First-principles data

CH₃OH* → CH₂OH* + H* on acac-precovered Ir(211) (1.6 acac/nm²) (1.82 nm² cell, acac: acetylacetonate) was studied in harmonic transition-state theory on r2SCAN+rVV10//rev-vdW-DF2 (remark: the same calculation in rev-vdW-DF2 missed its lab check on clean surfaces' barriers; the layer has a lower arrangement that the search missed; the layer rearranges into a higher form than its reference, and a lower one may exist; the search may have missed a lower arrangement of the layer), where its log10 of the forward rate constant in s⁻¹ (200 °C) equals 6.1, its log10 of the forward rate constant in s⁻¹ (300 °C) equals 7.2, its log10 of the forward rate constant in s⁻¹ (400 °C) equals 7.9 and its log10 of the backward rate constant in s⁻¹ (300 °C, per site at unit coverages) equals 0.6.
An O atom (neighbours In at 2.11 Å (which has 5 O), In at 2.18 Å (5 O), In at 2.19 Å (5 O), In at 2.25 Å (6 O)) in amorphous In-Ga-Zn oxide (In:Ga:Zn = 10:1:1) (defect-free, quenched sample 7, 1 eV broadening, energy scale calibrated to ZnO's measured peak) was studied in LAK with a full core hole on r2SCAN geometries (remark: such values missed their lab check; a learned potential made the glass), where its onset of the O K-edge absorption (where the cross-section reaches 0.25 Mb) equals 531.31 eV, its centroid of the O K-edge absorption (over 528 to 548 eV) equals 538.45 eV, its peak energy of the O K-edge absorption (1st of 2 peaks) equals 532.9 eV and its peak energy of the O K-edge absorption (2nd of 2 peaks) equals 539.7 eV.
Interstitial He in Ti2AlC (space group P63/mmc) (under 1 bar of He, if no compound forms) was studied in r2SCAN+rVV10 on rescaled r2SCAN geometries (remark: not checked against measurements), where its log10 of the solubility in He atoms per host atom (100 °C) equals -39.7, its log10 of the solubility in He atoms per host atom (400 °C) equals -24.7 and its log10 of the solubility in He atoms per host atom (800 °C) equals -17.8.
Within HSE06 on r2SCAN geometries, an O atom (neighbours Zn at 1.94 Å (which has 3 O), Ga at 1.95 Å (4 O), Zn at 2.02 Å (4 O), Zn at 2.14 Å (5 O); 3.47 Å from the defect) at an O vacancy (charge +2; the missing O was bonded to 1 Ga and 3 Zn; nearest metals Zn at 2.3 Å, Zn at 2.4 Å, Zn at 2.7 Å, Ga at 3.0 Å and Ga at 3.5 Å) in amorphous Ga-Zn oxide (Ga:Zn = 1:2) (remark: such values missed their lab check; a learned potential made the glass) is found to have a quadrupole coupling C_Q of ¹⁷O of 3.40 MHz and a field-gradient asymmetry η of 0.24.
an antipolar Pbca Hf₀.₅Zr₀.₅O₂ (001) slab in vacuum (6 cation layers) (indexed on a 10.0 × 5.2 × 5.1 Å cell, Hf and Zr in alternate planes, bare, doped with 1 La for Hf and 1 interstitial H per 53 Å² cell, dopants in the outermost cation layer) was studied in LDA on r2SCAN+rVV10 geometries (remark: the same calculation in r2SCAN+rVV10 missed its lab check; includes a lasting rearrangement of the host; includes a rearrangement of a face with the dopants in the middle), where its segregation energy from the film's middle (negative if favorable) equals -2.627 eV per La.
Within r2SCAN+rVV10//rev-vdW-DF2, Ni(PF₃)₂* → Ni(PF₃)* + PF₃* on Al-terminated NiAl(100) (remark: the same calculation in rev-vdW-DF2 missed its lab check; the barrier may be far too high, as the top wasn't joined to the reactant; no saddle, as the path falls straight to the products) is found to have an energy of the proposed path's top above the adsorbed reactant of 0.81 eV.
A La–Ti defect pair (La_Zr–Ti_Hf) in ZrHfO₄ (space group Pc, no. 7) (polar orthorhombic phase, Hf and Zr in alternate (001) planes, charge 0, spin 1/2, about C1 symmetry, nucleus: Zr with 7 O at 2.03 to 2.29 Å, 2.17 Å from the atom with the most spin) was studied in DD-PBE0 on HSE06 geometries (remark: a lower, rearranged state exists), where its quadrupole coupling eQVzz/h of ⁹¹Zr equals 34.9 MHz and its net spin on the atom (in its Voronoi cell) equals -0.015 electrons.
Within transition-state theory on r2SCAN+rVV10, the reaction Si-O + NH3 → Si-NH2 + H-O of one molecule with one Si-O bond in ZrSiO₄ in non-crystalline form (for cleavage of an individual 1.64 Å Si–O bond chosen for a low-lying transition state, target Si bearing 4 O, departing O shared by 1 Si and 2 Zr at 100° and 137° to that bond) (remark: not checked against measurements; a learned potential made the glass; other bonds change too; may be several orders of magnitude too high; the search is unsure in glasses with a metal; no tunnelling or back reaction) is found to have a log10 of the rate per bond in s⁻¹ (in equilibrium with the gas at 1 bar, 25 °C) of -5.8.